First-principles data

When MgCdS2 (Pmn21) (temperature: 300) is calculated with Boltzmann equation in PET-MAD, on a structure that the potential relaxed and DFT didn't, the fractional contribution of the wave-like channel to κ_ph at T = 300 K from the BTE using a machine-learning potential (MLP) is 3.04 %, the Γ_4ph/Γ_total of heat-carrying modes (300 K, BTE, ML potential) is 15.2 %, the Λ_50 at 300 K (phonon BTE, MLIP) is 36.3 nm, the aa component of the lattice thermal conductivity tensor at 300 K (phonon Boltzmann equation, ML interatomic potential) is 8.87 W m-1 K-1, the κ_ph,b (300 K, MLIP + BTE) is 3.43 W m-1 K-1 and the c-axis κ_lat at 300 K from Boltzmann transport with a machine-learned force field is 8.15 W m-1 K-1.
We ran Boltzmann equation in PET-MAD, on a structure that the potential relaxed and DFT didn't on the copper oxide Cu3O4 (P2_1/c) (temperature: 300) and found that its fractional contribution of the wave-like channel to κ_ph at T = 300 K from the BTE using a machine-learning potential (MLP) is 0.35 %, its Γ_4ph/Γ_total of heat-carrying modes (300 K, BTE, ML potential) is 4.4 %, its Λ_50 at 300 K (phonon BTE, MLIP) is 82.4 nm, its aa component of the lattice thermal conductivity tensor at 300 K (phonon Boltzmann equation, ML interatomic potential) is 35.97 W m-1 K-1, its κ_ph,b (300 K, MLIP + BTE) is 32.28 W m-1 K-1 and its c-axis κ_lat at 300 K from Boltzmann transport with a machine-learned force field is 79.71 W m-1 K-1.
We ran Boltzmann equation in PET-OMat, on a structure that the potential relaxed and DFT didn't on KNiAlP2O8 (R3) (temperature: 300) and found that its fractional contribution of the wave-like channel to κ_ph at T = 300 K from the BTE using a machine-learning potential (MLP) is 17.61 %, its Γ_4ph/Γ_total of heat-carrying modes (300 K, BTE, ML potential) is 11.0 %, its Λ_50 at 300 K (phonon BTE, MLIP) is 4.0 nm, its aa component of the lattice thermal conductivity tensor at 300 K (phonon Boltzmann equation, ML interatomic potential) is 2.43 W m-1 K-1, its κ_ph,b (300 K, MLIP + BTE) is 2.43 W m-1 K-1 and its c-axis κ_lat at 300 K from Boltzmann transport with a machine-learned force field is 0.42 W m-1 K-1.
When KGa2Al3SnP6 (P3m1) (temperature: 300) is calculated with Boltzmann equation in PET-MAD, on a structure that the potential relaxed and DFT didn't, the fractional contribution of the wave-like channel to κ_ph at T = 300 K from the BTE using a machine-learning potential (MLP) is 0.76 %, the Γ_4ph/Γ_total of heat-carrying modes (300 K, BTE, ML potential) is 8.8 %, the Λ_50 at 300 K (phonon BTE, MLIP) is 45.0 nm, the aa component of the lattice thermal conductivity tensor at 300 K (phonon Boltzmann equation, ML interatomic potential) is 19.65 W m-1 K-1, the κ_ph,b (300 K, MLIP + BTE) is 19.65 W m-1 K-1 and the c-axis κ_lat at 300 K from Boltzmann transport with a machine-learned force field is 2.75 W m-1 K-1.